Crystal, Method, Remark, Result
P42/mnm MgF2(100) on Pmn21 Te2SO7(010), r2SCAN+rVV10, -, W_sep 0.311 J m-2; minimum interfacial distance 2.09 Å; potential step due to the interface dipole 1.02 eV
P4/mbm KAlF4(001) on an I23 Bi12SiO20(100) substrate, r2SCAN+rVV10, -, W_sep 0.326 J m-2; minimum interfacial distance 2.66 Å; potential step due to the interface dipole -0.644 eV
I4/mcm Nb5Si3(100) on Fm-3m KCl(100), r2SCAN+rVV10, this method failed a lab check: work of separation, W_sep 0.767 J m-2
"I4/mmm MoSi2(110) on a Pm-3m ScF3(110) substrate, coincidence cell 2", r2SCAN+rVV10, this method failed a lab check: work of separation, W_sep 0.629 J m-2
TaN-terminated Ta2N(11−21) (ε-Fe2N structure) covered by Pb(111), r2SCAN+rVV10, -, W_sep 1.88 J m-2; metal–substrate work of adhesion Wa (not exceeding 2σ_metal) 0.931 J m-2; Young's contact angle 0 deg; interlayer distance at the interface 2.40 Å
F-43m ScPdSb(100) on a Fd-3m Ge(100) substrate, r2SCAN+rVV10, -, W_sep 1.60 J m-2; minimum interfacial distance 2.48 Å; potential step due to the interface dipole -0.561 eV
Fm-3m Al(100) on an I4/mmm Ba4Sb2O(001) substrate, r2SCAN+rVV10, this method failed a lab check: work of separation, W_sep 0.676 J m-2
P4/nmm PbClF(001) on a P-42m AgIn5Se8(001) substrate, r2SCAN+rVV10, -, W_sep 0.410 J m-2; minimum interfacial distance 2.88 Å; potential step due to the interface dipole 0.418 eV